Computed values

Q: What does r2SCAN give for Gd2Si2O7 (#12) (-0.75% biaxial strain in the (100) plane)?
A: The largest single-site spin moment (m_max) is 6.919 μB, the strain energy per atom is 0.851 meV atom⁻¹ and the half-trace of the in-plane stress tensor (compression negative) is -1.353 GPa.

Q: What does HSE03 give for Sr2FeO2F2 (I4/mmm)?
A: The largest single-site spin moment (m_max) is 3.568 μB.

Q: What does r2SCAN give for Re3S3SeTe2 (#8)?
A: The largest single-site spin moment (m_max) is 0.475 μB.

Q: What does N12-SX give for MoN2F4 (#2) (at 4 GPa)?
A: The largest single-site spin moment (m_max) is 1.741 μB.

Q: What does PBEsol+SOC give for CaMnC2O6 (#148)?
A: The largest single-site spin moment (m_max) is 4.503 μB and the max. abs. orbital moment on a single atom is 0.000 μB.

Q: What does r2SCAN give for Rb2FeBr4 (#139) (remark: not the ground state)?
A: The largest single-site spin moment (m_max) is 3.641 μB.

Q: What does PBEsol+SOC give for M'-GdTaO4 (+1% biaxial strain in the (001) plane)?
A: The largest single-site spin moment (m_max) is 6.743 μB and the max. abs. orbital moment on a single atom is 0.015 μB.

Q: What does r2SCAN+rVV10 give for InNiF6 (#148) (+3% uniaxial strain along [0001])?
A: The largest single-site spin moment (m_max) is 2.248 μB.

Task: estimate the r2SCAN result for Ba2IrNiO6 (#225) (+3% biaxial strain in the (001) plane).
Answer: largest single-site spin moment (m_max) 1.751 μB

Q: What does optB88-vdW+U+SOC give for MnS (Cmc21)?
A: The largest single-site spin moment (m_max) is 4.374 μB and the max. abs. orbital moment on a single atom is 0.004 μB.
Measurements on MnS (α, Fm-3m) find an ordered moment of 5 μB (for Mn, 4.2 K).

Q: What does vdW-DF2 give for MgMn2HgTe4 (Pm) (remark: not the ground state)?
A: The largest single-site spin moment (m_max) is 4.659 μB.

Task: estimate the r2SCAN+D4 result for LiSrCuCl6 (#149).
Answer: largest single-site spin moment (m_max) 0.820 μB

Task: estimate the AM05 result for MnCaSe2 (#166) (remark: not the ground state).
Answer: largest single-site spin moment (m_max) 4.308 μB

Q: What does MGGAC give for orthorhombic CuGeO3 (Pmma) (remark: not the ground state)?
A: The largest single-site spin moment (m_max) is 0.735 μB.

Q: What does HSE06 give for Sr2Ag2CoO2S2 (#139)?
A: The largest single-site spin moment (m_max) is 2.641 μB.

Task: estimate the AM05 result for CoZn (#221) (remark: doubtful).
Answer: largest single-site spin moment (m_max) 0.643 μB

Q: What does r2SCAN+rVV10 give for TiWS2Te2 (P-6m2) (-2% uniaxial strain along [11-20])?
A: The largest single-site spin moment (m_max) is 0.101 μB, the strain energy per atom is 3.225 meV atom⁻¹ and the longitudinal stress in uniaxial tension (+) or compression (−) is -2.449 GPa.

Task: estimate the PBEsol+U result for SrPbFeTaO6 (#216) (remark: not the ground state).
Answer: largest single-site spin moment (m_max) 4.396 μB

Task: estimate the r2SCAN+D3(BJ) result for CdHgVO4 (#8).
Answer: largest single-site spin moment (m_max) 0.804 μB

Task: estimate the optB86b-vdW result for Mn2CoAl (F-43m) (remark: doubtful: the run may have ended in a false, metastable or unconverged electronic or spin state).
Answer: largest single-site spin moment (m_max) 2.997 μB

Q: What does HISS give for MgCr2O5 (#63) (on the lattice of MgV2O5)?
A: The largest single-site spin moment (m_max) is 1.869 μB.

Task: estimate the optB88-vdW+U result for SrCuO6I (#149) (-0.75% uniaxial strain along [1-100]).
Answer: largest single-site spin moment (m_max) 0.903 μB

Task: estimate the BLYP result for CoNbO3 (R-3) (remark: not the ground state).
Answer: largest single-site spin moment (m_max) 1.937 μB

Q: What does MS1 give for Rb2NiBr5 (#107)?
A: The largest single-site spin moment (m_max) is 0.952 μB.